First-principles data

| Formula | Symmetry | System | Functional | Remark | Result | expt. |
|---|---|---|---|---|---|---|
| Sr<sub>3</sub>P<sub>14</sub> | P2<sub>1</sub>/c, no. 14 | at 600 K | r2SCAN meta-GGA | - | frequency at 50% cumulative lattice thermal conductivity for 100 nm grains 40 cm-1; frequency at 90% cumulative lattice thermal conductivity for 100 nm grains 101 cm-1 | - |
| Al<sub>2</sub>Sn<sub>2</sub>S<sub>5</sub> | Pna2<sub>1</sub>, no. 33 | - | r2SCAN meta-GGA | without LO-TO splitting | highest-frequency Γ mode without LO–TO splitting 479 cm-1 | - |
| alpha-silver antimony sulfide | C2/c, no. 15 | p-type conduction | r2SCAN + SOC | - | max. power factor/τ (T = 300 K) 18 ×10¹⁰ W/(m K² s); max. power factor/τ (T = 600 K) 32 ×10¹⁰ W/(m K² s); max. power factor/τ (T = 900 K) 37 ×10¹⁰ W/(m K² s) | - |
| LaIrO<sub>3</sub> | Pnma, no. 62 | - | r2SCAN meta-GGA | - | root mean square displacement (RMSD) of O along the crystallographic a axis at 298 K 0.086 Å; √⟨u_b²⟩ of O at 298 K 0.085 Å; root-mean-square displacement of oxygen along the c axis at 298 K 0.083 Å | - |
| Ba<sub>2</sub>As<sub>2</sub>O<sub>5</sub> | P2<sub>1</sub>/c, no. 14 | at 300 K | r2SCAN meta-GGA | - | κ<sub>L</sub> ∥ a (within one 100 nm grain) 1.4 W m⁻¹ K⁻¹; b-axis lattice thermal conductivity of a single 100 nm grain 1.1 W m⁻¹ K⁻¹; c-axis lattice thermal conductivity of a single 100 nm grain 0.97 W m⁻¹ K⁻¹ | - |
| In<sub>2</sub>AlCrO<sub>6</sub> | R3, no. 146 | - | r2SCAN+U and HSE06 | - | wavenumber of the highest-lying longitudinal polar phonon 721 cm-1 | - |
| CaY<sub>2</sub>Te<sub>4</sub> | P2/m, no. 10 | p-type conduction | r2SCAN + SOC | The undoped crystal's own electrons and holes change the coefficient by 10 μV/K or more up to 10¹⁹ per cm³ at 900 K, and the second set's often at heavier doping and lower temperature too. Those values hang on the gap, and on giving electrons and holes the same relaxation time. r2SCAN usually makes a gap too narrow. HSE06 gives these bands a gap of 0.90 eV | Seebeck coefficient S at T = 300 K and doping concentration 1e+18 cm⁻³ 379 μV K⁻¹; Seebeck coefficient S at T = 300 K and doping concentration 1e+19 cm⁻³ 198 μV K⁻¹; Seebeck coefficient S at T = 300 K and doping concentration 1e+20 cm⁻³ 90 μV K⁻¹; Seebeck coefficient S at T = 300 K and doping concentration 1e+21 cm⁻³ 25 μV K⁻¹ | - |
| bismuth diselenide | C2/m, no. 12 | at 300 K | r2SCAN+rVV10 | - | κ<sub>L</sub> ∥ a (within one 100 nm grain) 0.79 W m⁻¹ K⁻¹; b-axis lattice thermal conductivity of a single 100 nm grain 1.7 W m⁻¹ K⁻¹; c-axis lattice thermal conductivity of a single 100 nm grain 0.89 W m⁻¹ K⁻¹ | - |
| Na<sub>3</sub>LiZnTeO<sub>6</sub> | C2, no. 5 | - | r2SCAN meta-GGA | - | √⟨u²⟩ per Cartesian component for Na at 298 K 0.101 Å; √⟨u²⟩ per Cartesian component for Li at 298 K 0.120 Å; √⟨u²⟩ per Cartesian component for Zn at 298 K 0.079 Å; √⟨u²⟩ per Cartesian component for Te at 298 K 0.059 Å; √⟨u²⟩ per Cartesian component for O at 298 K 0.079 Å | - |
| boron nitride | Fmm2, no. 42 | - | r2SCAN and r2SCAN+rVV10 | - | wavenumber of the highest-lying longitudinal polar phonon 1622 cm-1 | BN (cubic, F-43m): zone-centre LO phonon 1305 cm⁻¹ (zero-pressure intercept of linear pressure fit, Raman spectroscopy) |
| BaInAsO | Pmc2<sub>1</sub>, no. 26 | electrons in the conduction band | HSE06 + SOC | - | Seebeck coefficient S at T = 900 K and doping concentration 1e+18 cm⁻³ -492 μV K⁻¹; Seebeck coefficient S at T = 900 K and doping concentration 1e+19 cm⁻³ -300 μV K⁻¹; Seebeck coefficient S at T = 900 K and doping concentration 1e+20 cm⁻³ -132 μV K⁻¹ | - |
| HgZnO<sub>2</sub> | R-3m, no. 166 | - | r2SCAN meta-GGA | - | wavenumber of the highest-lying longitudinal polar phonon 695 cm-1 | - |
| Mn<sub>4</sub>P<sub>6</sub>ON<sub>12</sub> | I-43m, no. 217 | - | r2SCAN meta-GGA | without LO-TO splitting | highest-frequency Γ mode without LO–TO splitting 1133 cm-1 | - |
| CsCl-type silver monofluoride | - | electrons in the conduction band | HSE06 + SOC | - | max. power factor/τ (T = 300 K) 2.5 ×10¹⁰ W/(m K² s); max. power factor/τ (T = 600 K) 7.0 ×10¹⁰ W/(m K² s); max. power factor/τ (T = 900 K) 13 ×10¹⁰ W/(m K² s) | - |
| Al<sub>2</sub>SnO<sub>4</sub> | Ama2, no. 40 | - | r2SCAN meta-GGA | signs depend on the cell's orientation | 51 component of the linear electro-optic tensor r 3.86 pm/V; 13 component of the linear electro-optic tensor r 2.69 pm/V; 23 component of the linear electro-optic tensor r 2.40 pm/V; 42 component of the linear electro-optic tensor r 1.16 pm/V; 33 component of the linear electro-optic tensor r 0.63 pm/V | - |
| PrSbO<sub>4</sub> | P2<sub>1</sub>/c, no. 14 | - | r2SCAN meta-GGA | - | specific heat capacity at constant volume c<sub>V</sub> (T = 298 K) 0.351 J/g·K | - |